Simulation summary

tetragonal Rh5AgGa4 in P4/mmm
functional: r²SCAN
real part of the dielectric constant at a wavelength of 633 nm: 0.10
imaginary part of the dielectric function at 633 nm: 17